DFT results

[HSE] m-ZrO₂, nearest-neighbor Ge_Zr–Mg_Zr pair, charge -1, spin 1/2, about C1 symmetry, nucleus: Zr with 7 O at 2.01 to 2.33 Å, 2.16 Å from the atom with the most spin (remark: this charge is never the stable one; the isotropic part lacks core polarization): ⁹¹Zr dipolar hyperfine term T (A∥ = a_iso + 2T) = -0.62 MHz